Computed values

We ran CHGNet 0.3.0 (machine-learned potential) on Cd3BiNAs2 (No. 187) (under 1.5 GPa pressure) and found that its average volume per atom is 26.4 Å^3/atom.